Calculated properties

* In<sub>4</sub>N<sub>2</sub>PSb in No. 156: PBEsol volume 21.7 A^3/atom
* TlScF<sub>6</sub> in No. 148, at 20 GPa: PBEsol volume 11.2 A^3/atom